Computed values

With harmonic transition-state theory on r²SCAN+rVV10//rev-vdW-DF2, we obtain for the reaction Co(EtCp)2* → Co(cyclo[C(CHCH3)CHCHCHCH])(EtCp)* + H* on Si-terminated CoSi2(111) precovered with 5.4 Cl per nm² (periodic surface cell of 1.49 square nanometres) (remark: the same calculation in rev-vdW-DF2 missed its lab check on clean surfaces' barriers; may be too fast, as any rise to the separated fragments isn't counted) a common logarithm of the reaction probability per surface collision from the gas phase at 300 °C, layer blocking not included of 0.0.

Calculations on Ta at the Σ5 (001) twist GB in fcc Ir (lowest-energy site, one solute atom per 0.74 nm²) with r²SCAN yield a smallest Ta-Ir spacing around the Ta solute of 2.65 Å, a net atomic charge of the Ta solute (Bader) of 1.78 e and a Voronoi cell volume of the Ta solute of 14.4 Å3.